Calculated properties

Crystal & Symmetry & Case & Method & Remark & Result \\
\hline
Ti2Ga & Cmcm & Hf substituting for Ti (next to 4 Ga and 8 Ti), 1 in 24 & PBEsol & - & density of electronic states g(E) within roughly 0.4 eV on either side of the Fermi level 1.049 states/eV per atom \\
Y2NiAl4Si2 & C2/m & - & LDA & - & density of electronic states g(E) within roughly 0.4 eV on either side of the Fermi level 0.336 states/eV per atom \\
Ir2 La5 Sb1 & #69 & - & HSE06 & - & density of electronic states g(E) within roughly 0.4 eV on either side of the Fermi level 0.721 states/eV per atom \\
C1 Ge4 & #2 & Ge-site Ga (site 1 of 4), substituted fraction x = 1/24 & r2SCAN+SOC & - & density of electronic states g(E) within roughly 0.4 eV on either side of the Fermi level 0.095 states/eV per atom \\
As1 Rh1 Sc1 & #157 & - & HSE06 & - & density of electronic states g(E) within roughly 0.4 eV on either side of the Fermi level 0.446 states/eV per atom \\
C1 Ge1 Si2 & #8 & neutral Ge antisite on the Si site (site 8 of 8), 48-atom host supercell & LDA & - & density of electronic states g(E) within roughly 0.4 eV on either side of the Fermi level 0.165 states/eV per atom \\
Al1 Au2 Zn2 & #13 & - & r2SCAN & - & density of electronic states g(E) within roughly 0.4 eV on either side of the Fermi level 0.269 states/eV per atom \\
Ge1 Hg1 Se1 & #156 & Hg-site Ga, 16.7% Ga doping & HSE06 & - & density of electronic states g(E) within roughly 0.4 eV on either side of the Fermi level 0.228 states/eV per atom \\
As2 Ba2 Mn2 N1 & #12 & - & HSE06 & - & density of electronic states g(E) within roughly 0.4 eV on either side of the Fermi level 0.425 states/eV per atom \\
zincblende manganese mononitride & - & - & LDA & doubtful: the average over energy may be far from the value at the Fermi level itself, and can even change the other way & density of electronic states g(E) within roughly 0.4 eV on either side of the Fermi level 0.911 states/eV per atom \\
Co1 Fe1 Ga2 Hf2 Ir2 & #115 & - & HSE06 & - & density of electronic states g(E) within roughly 0.4 eV on either side of the Fermi level 0.119 states/eV per atom; spin polarization around the Fermi energy 85.80 %; largest local spin magnetic moment μ_spin 1.594 μB \\
Cr1 Mo1 Nb1 Ta1 & #216 & Mo-site W, substituted fraction x = 1/8 & r2SCAN+SOC & - & density of electronic states g(E) within roughly 0.4 eV on either side of the Fermi level 0.924 states/eV per atom \\
Sc3Ga & Pm-3m & - & LAK & - & density of electronic states g(E) within roughly 0.4 eV on either side of the Fermi level 1.337 states/eV per atom \\
MoPt2Cu & Cmmm & - & HSE06 & - & density of electronic states g(E) within roughly 0.4 eV on either side of the Fermi level 0.438 states/eV per atom \\
Al1 Co2 Fe1 & #225 & Co-site Ir, substituted fraction x = 1/16 & HSE06 & - & density of electronic states g(E) within roughly 0.4 eV on either side of the Fermi level 0.375 states/eV per atom; spin polarization around the Fermi energy -29.24 %; cell spin magnetic moment 40.86 μB; largest local spin magnetic moment μ_spin 3.224 μB \\
Cu5 Sc1 & #216 & - & MS-PBEl & - & density of electronic states g(E) within roughly 0.4 eV on either side of the Fermi level 0.531 states/eV per atom \\
hafnium ditelluride (HfTe2) & #186 & Hf-site Sc, substituted fraction x = 1/8 & vdW-DF-cx & - & density of electronic states g(E) within roughly 0.4 eV on either side of the Fermi level 0.229 states/eV per atom \\
Cu4Ge2S2TeSe3 & P1 & - & rMS-RPBEl & - & density of electronic states g(E) within roughly 0.4 eV on either side of the Fermi level 0.263 states/eV per atom \\
Ag1 Au3 Ba1 Mg6 & #38 & - & r2SCAN & - & density of electronic states g(E) within roughly 0.4 eV on either side of the Fermi level 0.473 states/eV per atom; mixing energy relative to BaMg6Ag4 and BaMg6Au4 in the P-6m2 structure -7.055 meV/atom \\
In3 La2 Rh2 & #12 & In-site Ga (next to 2 In, 6 La and 4 Rh), 16.7% Ga doping & HISS & - & density of electronic states g(E) within roughly 0.4 eV on either side of the Fermi level 0.490 states/eV per atom \\
Ga1 Sb1 Sn2 & #122 & Ga-site Cd, substituted fraction x = 1/8 & HSE06 & - & density of electronic states g(E) within roughly 0.4 eV on either side of the Fermi level 0.125 states/eV per atom \\
Nb3Au & Pm-3n & Rh substituting for Au, 1 in 8 & r2SCAN+SOC & - & density of electronic states g(E) within roughly 0.4 eV on either side of the Fermi level 1.091 states/eV per atom \\
CaLaRu2Sn2 & P4mm & Ga substituting for Sn (site 2 of 2), 1 in 8 & PBEsol & - & density of electronic states g(E) within roughly 0.4 eV on either side of the Fermi level 0.566 states/eV per atom \\
Y2TeS & R3m & Se substituting for Te, 1 in 13 & OFR2 & doubtful: the average over energy may be far from the value at the Fermi level itself, and can even change the other way & density of electronic states g(E) within roughly 0.4 eV on either side of the Fermi level 0.317 states/eV per atom \\
C1 N3 Ta4 & #187 & N-site As (site 1 of 2), substituted fraction x = 1/12 & BLYP & - & density of electronic states g(E) within roughly 0.4 eV on either side of the Fermi level 0.368 states/eV per atom \\
Ga1 Rh4 Ti1 Zn2 & #123 & neutral Zn vacancy defect (site 2 of 2), 32-atom host supercell & HISS & - & density of electronic states g(E) within roughly 0.4 eV on either side of the Fermi level 0.226 states/eV per atom \\
P1 Pt5 Sc1 & #123 & neutral Sc vacancy defect, 28-atom host supercell & HSE06 & - & density of electronic states g(E) within roughly 0.4 eV on either side of the Fermi level 0.262 states/eV per atom \\
Cr & Pm-3n & Pd substituting for Cr (12-fold site), 1 in 32 & HSE06 & - & density of electronic states g(E) within roughly 0.4 eV on either side of the Fermi level 0.465 states/eV per atom \\
IrRh3 & Pmmm & neutral Ir-on-Rh antisite (next to 2 Ir and 10 Rh), 32-atom cell & HSE06 & - & density of electronic states g(E) within roughly 0.4 eV on either side of the Fermi level 0.888 states/eV per atom \\
Pb3 Sb1 Zr5 & #193 & - & BEEF-vdW & - & density of electronic states g(E) within roughly 0.4 eV on either side of the Fermi level 0.530 states/eV per atom \\
Co1 Sn2 Ta6 & #157 & Sn-site Bi, substituted fraction x = 1/6 & HSE06 & - & density of electronic states g(E) within roughly 0.4 eV on either side of the Fermi level 0.434 states/eV per atom \\
Ta2Mo3 & I4/mmm & V substituting for Mo (14-fold site), 1 in 15 & AM05 & - & density of electronic states g(E) within roughly 0.4 eV on either side of the Fermi level 0.637 states/eV per atom \\